DFT results

| compound | functional | magnetic moment per atom [μ_B/atom] |
|---|---|---|
| rocksalt RaO | DFT-r2SCAN | 0.00 |